TaH₃ adsorbed on the N-terminated (10-11) surface of ε-TaN; rev-vdW-DF2; shortest bond from adsorbate Ta to surface N 2.03 Å; shortest bond from adsorbate Ta to surface Ta 2.81 Å; shortest bond from adsorbate H to surface Ta 1.91 Å; longest Ta-H bond length within the adsorbate 1.93 Å